Computed values

Calculations on a neutral Rh-on-Mg antisite (next to 3 Ag, 4 Au, 6 Mg and 1 Rh) in Mg4RhAu2Ag [R-3m] (32-atom cell, from the pure elements) with BEEF-vdW (remark: doubtful: it includes the strain energy of another functional's geometry) yield a defect formation energy of 1.1 eV. With HSE06, we obtain for the (100) surface of Ru2CuAl3 [P4/nmm] (6.3 Å film) an electronic density of states near the Fermi level (within about 0.2 eV) of 0.346 states/eV per atom. With r²SCAN+rVV10, we obtain for K2H2FeOF5 [C2/c] a maximum spin magnetic moment on a single atom of 4.144 μB. Calculations on Sb6S2Se2Te5 [P-1] with rVV10 (remark: doubtful) yield an electronic density of states near the Fermi level (within about 0.4 eV) of 0.128 states/eV per atom. Calculations on PdVTe4 [Cm] with rVV10 yield a mean atomic volume of 27 Å³/atom. With PET-MAD-S 1.6 (machine-learned potential), we obtain for TiNb2C2 [C2/c] a mean atomic volume of 13 Å³/atom. With SevenNet-0 (machine-learned potential), we obtain for a neutral Si vacancy in BaAlSiF [P4/nmm] (32-atom cell, from the pure elements) a defect formation energy of 1.1 eV. Calculations on a (10-10)-oriented Mn3LaGe2 surface [P63/mmc] (3.5 Å thick film) with PBEsol yield an E_surf of 1.9 J m-2. With PBEsol, we obtain for Ru substituting for Fe in ZrFeZn4 [F-43m] (1 in 4) an electronic density of states near the Fermi level (within about 0.4 eV) of 0.218 states/eV per atom. Calculations on neutral interstitial Si in BaSi2 [P4332] (24-atom supercell, Si-rich conditions) with LAK (remark: doubtful: it includes the strain energy of another functional's geometry) yield a defect formation energy of 2.9 eV. With r2SCAN, we obtain for an In substitutional on Zn (site 1 of 2) in monoclinic ZnP2 (1/8 substitution) a substitution energy E_sub of 1.3 eV. Calculations on a neutral vanadium monovacancy (site 1 of 4) in Mo3V8Hf [P3m1] (36-atom host supercell) with r2SCAN yield an electronic density of states near the Fermi level (within about 0.4 eV) of 0.867 states/eV per atom. Calculations on Ge substituting for V in zircon-type LuVO4 [I41/amd] (1 in 6) with r²SCAN+D3(BJ) yield a substitution energy E_sub of 5.4 eV. Calculations on In2KCsF6 [R3] with vdW-DF yield an E_form of -2.8 eV/atom. Calculations on a C substitutional on N in Ca8PN4 [F-43m] (25% C substitution) with r2SCAN yield an a-axis length of 10.67 angstrom, an average of the 6 shortest interatomic distances from the doping site of 2.535 angstrom and a relative change in volume per atom of 3.365 %. Calculations on a Ga substitutional on Zn in ZnNi4U [F-43m] (1/4 substitution) with r2SCAN yield an electronic density of states near the Fermi level (within about 0.4 eV) of 1.330 states/eV per atom. Calculations on Zn5Au2Ir [I4/mmm] with PBEsol yield an elastic stiffness constant C33 of 186.6 GPa, an elastic stiffness constant C44 of 75.61 GPa, a Poisson's ratio (Voigt–Reuss–Hill average) of 0.358, an aggregate compressional wave velocity VP of 4.103 km/s, a polycrystalline shear wave velocity of 1.931 km/s and an elastic-constant Debye temperature TD of 265.9 K. With BEEF-vdW, we obtain for a neutral Sn monovacancy (site 2 of 2) in Sn2Pb3S4Se [Imm2] (30-atom host supercell) a calculated ε(lowest unoccupied) − ε(highest occupied) of 0.119 eV. With PBEsol+DMFT, we obtain for an Ag substitutional on Mo in β-MoB2 (1/8 substitution) a maximum PM-phase persistent d-shell moment of 0.116 μB and a maximum equal-time d-shell moment of 1.731 μB. Calculations on AlAg8 [I4/mmm] with MACE-MPA-0 (machine-learned potential) yield an elastic stiffness constant C44 of 40.51 GPa, a Γ-point frequency of the computational cell's topmost phonon branch of 167.4 1/cm, a Poisson's ratio (Voigt–Reuss–Hill average) of 0.364, an aggregate compressional wave velocity VP of 3.513 km/s, a polycrystalline shear wave velocity of 1.626 km/s and an elastic-constant Debye temperature TD of 209.3 K. Calculations on Sn8AgCu [C222] with r2SCAN (remark: doubtful) yield a G_Hill of 17.63 GPa, a Young's modulus E in the Hill approximation of 47.86 GPa, a Poisson's ratio (Voigt–Reuss–Hill average) of 0.357, an aggregate compressional wave velocity VP of 3.258 km/s, a polycrystalline shear wave velocity of 1.535 km/s and an elastic-constant Debye temperature TD of 176.2 K. Calculations on SrMo2S6 [C2/m] with r²SCAN0 yield a calculated electronic band gap of 1.9 eV. Calculations on Al2Sc3As3Se3 [Pmm2] with LAK yield an electron effective mass of 0.82 mₑ. With PBEsol, we obtain for AgCuSnTe3 [P21/m] an E_form of -0.1 eV/atom.